Computed values

When ZnRhPtTi (I-4m2) is calculated with vdW-DF, the volume is 15.2 Å³ per atom.
When Pd3Mg2Si (R-3m) is calculated with DFT-PBEsol, the volume is 15.8 Å³ per atom.